Computed values

We ran GGA-PBE on Mn₂SrAs₂ (space group P-3m1) (+1.6% biaxial strain in the (0001) plane) and found that its mean atomic volume is 23.0 Å³ per atom.
We ran PET-MAD-S 1.6 (machine-learned potential) on MoVC2 (space group Pmma) and found that its mean atomic volume is 9.9 Å³ per atom.